Simulation summary

Compound & Space group & Case & Method & Electronic band gap from the PBE functional revised for solids (PBEsol) [eV] \\
\hline
K2B3C13 & P6/mmm & compare: mixture & DFT-PBEsol & 0.00 \\
cubic RbMoO$_3$ & Pm$\bar{3}$m, No. 221 & compare: mixture & DFT-PBEsol & 0.00 \\